DFT results

BiS2 (P21); r2SCAN+rVV10; mean Bader charge on bismuth atoms 1.35 e; mean Bader charge on sulfur atoms -0.67 e